First-principles data

According to PET-OMAD-S (machine-learned potential), IrBiS (space group Pca21) has a min. optical phonon freq. at Γ (imag. as negative) of 87.17 cm^-1, an average κL at room temperature of 16.73 W/m·K and a lattice thermal conductivity (κxx + κyy + κzz)/3 at room temperature with one isotope per element of 16.87 W/m·K.
At the r²SCAN level, hexagonal Pt5Al (space group No. 189) (remark: without LO-TO splitting) shows a top zone-centre optical mode of 209 cm^-1.